Calculated properties

## Hf₂TiCu₄Si₄ (C2/m, no. 12), neutral copper-on-silicon antisite defect (Cu_Si) (next to 2 Cu, 4 Hf, 1 Si and 2 Ti), relative to the pure elements, supercell of 33 atoms
HSE06 hybrid DFT results
remark: doubtful: it includes the strain energy of another functional's geometry
formation energy: 1.0 eV

## Hf₂NbC₃ (P3̄m1, no. 164), neutral hafnium vacancy (V_Hf), calculated in a cell of 24 atoms
LAK results
density of states within about 0.4 eV of the Fermi level: 0.265 states/eV per atom

## BiAs3Se6 (P21/m), (010) surface, 7.7 Å film
EV93 results
ionization potential: 4.9 eV

## Mo₂CrPdN (P4/mmm, no. 123)
SCAN results
remark: doubtful
density of states within about 0.4 eV of the Fermi level: 0.731 states/eV per atom
spin polarisation near the Fermi level: 1.07 %
largest spin moment on one atom: 2.505 μB

## (001) Ba₂PbF₆ surface (Immm, no. 71), film 19.2 angstroms in thickness
vdW-DF results
remark: doubtful
calculated smallest direct gap: 5.256 eV

## (001) Pd₅Se₂ surface (C2/c, no. 15), film 10.9 angstroms in thickness
DFT (PBEsol) results
density of states within about 0.2 eV of the Fermi level: 0.530 states/eV per atom

## WC-type ZrSe (P6̄m2, no. 187), neutral oxygen in an interstitial position (Oᵢ), calculated in a cell of 54 atoms
r2SCAN meta-GGA results
density of states within about 0.4 eV of the Fermi level: 0.151 states/eV per atom

## In5Ga3Se4S4 (P1), Br substituting for Se (site 2 of 4), 1 in 8
HSE06+D3(BJ) results
remark: doubtful: a missing or small moment may come from starting with too little spin, or none
net spin moment of the cell: 0.000 μB
largest spin moment on one atom: 0.000 μB